Simulation summary

Within vdW-DF2, Sn2Ge3SSe4 in R3m (remark: doubtful: it relaxed to a cell whose proportions differ from the given one's by over 8%) is found to have a volume of 29 Å³/atom.
Mn2RuC6As6 in P-31m was studied in r²SCAN+SOC, where its magnetic moment equals 0.7 μB/atom.
Within PET-OMat-S (machine-learned potential), intermetallic Ca4Pd4LiZn in C2/m is found to have a lowest optical phonon at the zone centre (negative if imaginary) of 70.05 cm⁻¹.
Within SCAN+rVV10, GaAl3SbAs3 in R3m (-3.6% uniaxial strain along [1-100]) (remark: doubtful: the gap is so narrow that the bands may be crossed or inverted) is found to have a calculated smallest direct gap of 0.755 eV.
Within AK13, KGaGeSe2S2 in C2 is found to have a mean electronic relative permittivity of 4.315 and a long-wavelength refractive index (mean over directions) of 2.077.
Within GGA-PBEsol, Ti2Mo2Ru in I4/mmm is found to have a density of states within about 0.2 eV of the Fermi level of 0.481 states/eV per atom, a shear modulus (Hill average) of 110.7 GPa, a Young's modulus (Hill average) of 284.7 GPa, an elastic constant C11 of 429.9 GPa, an elastic constant C12 of 113.7 GPa and an elastic constant C13 of 128.3 GPa.
the magnesium lead tin sulfide Mg2Pb2SnS5 in R3m (at 4 GPa) was studied in r²SCAN+SOC, where its volume equals 21 Å³/atom.
Within r²SCAN, rhombohedral barium titanate (at 5 GPa) is found to have a calculated smallest direct gap of 2.658 eV. In the lab, BaTiO3 (tetragonal, P4mm) at ambient pressure shows a smallest direct gap of 3.05 eV (single crystal, 298 K, from k^2 extrapolation, optical absorption edge).